Calculated properties

* HfTiN2 (P-6m2), neutral hafnium vacancy defect (VHf), periodic cell with 36 atoms: DFT (PBEsol) mean radial displacement of the defect's first coordination shell (positive outward) 0.075 angstrom, maximum displacement of a host atom from its unrelaxed position 0.076 angstrom
* BiAgSeTe (R3m), neutral Te vacancy, 28-atom cell: DFT (PBE) mean radial displacement of the defect's first coordination shell (positive outward) -0.605 angstrom, maximum displacement of a host atom from its unrelaxed position 1.464 angstrom
* Ga2SeS (P-6m2), neutral sulfur-on-selenium antisite (SSe), periodic cell with 32 atoms: PBE+D3(BJ) mean radial displacement of the defect's first coordination shell (positive outward) -0.031 angstrom, maximum displacement of a host atom from its unrelaxed position 0.031 angstrom
* Sn2SSe (Pmn21), neutral sulfur-on-selenium antisite (SSe), periodic cell with 32 atoms: rVV10 mean radial displacement of the defect's first coordination shell (positive outward) -0.089 angstrom, maximum displacement of a host atom from its unrelaxed position 0.095 angstrom
* Ga3AlP3As (R3m), neutral gallium vacancy defect (VGa) (site 3 of 3), periodic cell with 32 atoms: DFT (PBE) mean radial displacement of the defect's first coordination shell (positive outward) -0.042 angstrom, maximum displacement of a host atom from its unrelaxed position 0.103 angstrom
* InGa7As8 (P1), neutral gallium vacancy defect (VGa) (site 3 of 7), periodic cell with 32 atoms: DFT (PBEsol) mean radial displacement of the defect's first coordination shell (positive outward) -0.279 angstrom, maximum displacement of a host atom from its unrelaxed position 0.403 angstrom
* InGaS2 (P-6m2), neutral Ga vacancy, 32-atom cell: PBE+D3(BJ) mean radial displacement of the defect's first coordination shell (positive outward) 0.105 angstrom
* MgCd3Se2Te2 (Pm), neutral Se vacancy (next to 4 Cd), 32-atom cell: DFT (PBEsol) mean radial displacement of the defect's first coordination shell (positive outward) -0.081 angstrom, maximum displacement of a host atom from its unrelaxed position 0.873 angstrom
* YTi2Ga4 (I4/mmm), neutral titanium-on-gallium antisite (TiGa), periodic cell with 28 atoms: DFT-LDA mean radial displacement of the defect's first coordination shell (positive outward) -0.015 angstrom, maximum displacement of a host atom from its unrelaxed position 0.150 angstrom
* Hf3TaSi8 (C222), neutral Si vacancy (next to 4 Hf, 9 Si and 1 Ta), 24-atom cell: DFT (r2SCAN) mean radial displacement of the defect's first coordination shell (positive outward) -0.019 angstrom, maximum displacement of a host atom from its unrelaxed position 0.092 angstrom
* CsCl-type AuMg, neutral gold vacancy defect (VAu), periodic cell with 32 atoms: DFT (PBEsol) mean radial displacement of the defect's first coordination shell (positive outward) -0.034 angstrom, maximum displacement of a host atom from its unrelaxed position 0.034 angstrom
* SnGeSi (P3m1), neutral silicon vacancy defect (VSi) (next to 3 Ge and 1 Sn), periodic cell with 24 atoms: DFT (PBEsol) mean radial displacement of the defect's first coordination shell (positive outward) -0.347 angstrom, maximum displacement of a host atom from its unrelaxed position 0.985 angstrom
* In3AlN3Sb (Pmm2), neutral aluminum-on-antimony antisite (AlSb), periodic cell with 32 atoms: DFT (PBEsol) mean radial displacement of the defect's first coordination shell (positive outward) -0.084 angstrom, maximum displacement of a host atom from its unrelaxed position 0.476 angstrom
* alpha-cristobalite silicon(IV) oxide, neutral silicon vacancy defect (VSi), periodic cell with 24 atoms: DFT (PBE) mean radial displacement of the defect's first coordination shell (positive outward) -0.180 angstrom, maximum displacement of a host atom from its unrelaxed position 0.503 angstrom
* La2TiMoN4 (P-6m2), neutral Ti-on-Mo antisite, 32-atom cell: DFT (PBEsol) mean radial displacement of the defect's first coordination shell (positive outward) 0.018 angstrom, maximum displacement of a host atom from its unrelaxed position 0.042 angstrom
* ScAlB2N4 (Pm), neutral aluminum vacancy defect (VAl), periodic cell with 32 atoms: DFT (PBEsol) mean radial displacement of the defect's first coordination shell (positive outward) 0.234 angstrom, maximum displacement of a host atom from its unrelaxed position 0.414 angstrom